First-principles data

| formula | system | theory | lattice parameter a [Å] | average nearest-neighbor distance ⟨d_NN⟩ [Å] | thickness t measured between outermost atomic centres [Å] | minimum distance from Se to its nearest neighbors [Å] | maximum first-shell bond length around selenium [Å] |
|---|---|---|---|---|---|---|---|
| GaSe (gallium monoselenide) | ultrathin sheet | DFT-r2SCAN | 3.768 | 2.452 | 4.754 | 2.464 | 2.464 |